Computed values

When trigonal ZnCdCaS<sub>3</sub> (space group P3m1) ((0001) biaxial strain, ε = -1%) is calculated with PET-OMat-S (machine-learned potential), the strain energy is 1.331 meV atom⁻¹ and the average in-plane normal stress (+ tensile, − compressive) is -0.842 GPa.

We ran DFT (r2SCAN) on orthorhombic ordered W<sub>0.5</sub>Mo<sub>0.5</sub>O<sub>3</sub> (space group Imma) (+1% uniaxial deformation along [010]) and found that its calculated band gap E<sub>g</sub> is 0.5 eV.

When pyrochlore Ti<sub>2</sub>La<sub>2</sub>O<sub>7</sub> (space group Fd-3m) is calculated with DFT (r2SCAN), the unit-cell edge length a is 10.43 Å, the crystallographic density D<sub>x</sub> is 5.685 g/cm3, the average nearest-neighbor distance is 2.065 Å, the shortest Ti nearest-neighbour distance is 1.992 Å and the maximum first-shell bond length around titanium is 1.992 Å. In the lab, Ti2La2O7 (monoclinic layered perovskite, P21) shows a density of 5.78 g/cm³ (theoretical density from unit cell).

We ran PBE+U on Gd3GeSi (space group Cmmm) and found that its unit-cell edge length a is 10.88 Å, its unit cell dimension b is 10.95 Å and its length of lattice vector c is 4.193 Å.

We ran DFT-PBE on a sheet of CuMgO2 (on the lattice of SnMgO2) and found that its magnetization M is 0.2 μ_B/atom.

We ran MACE-MPA-0 (machine-learned potential) on Co2PtPd3Ni6 (space group Pmm2) and found that its volume is 13 Å³ per atom.

We ran DFT-PBEsol on cubic TiZrBa<sub>2</sub>O<sub>6</sub> (space group Fm-3m) (+0.5% uniaxial deformation along [110]) and found that its strain energy is 0.269 meV atom⁻¹ and its uniaxial tensile stress (negative in compression) is 1.280 GPa.

We ran optB88-vdW on monoclinic NiFe<sub>3</sub>B<sub>4</sub> (space group Pm) ((010) biaxial strain, ε = +2.4%) and found that its DOS near E<sub>F</sub> (about ±0.2 eV) is 0.583 states/eV per atom, its spin polarization around the Fermi energy is -54.18 % and its largest local spin magnetic moment μ<sub>spin</sub> is 1.096 μB.